{"formula": "CCHCCHC on Ru(0001)", "xc": "rev-vdW-DF2", "sum of net atomic Bader charges over the adsorbate [e]": -1.32, "ΔΦ upon adsorption (1 adsorbate per 1.02 nm²) [eV]": -0.27, "ω_max of the adsorbate (harmonic) [cm⁻¹]": 2996}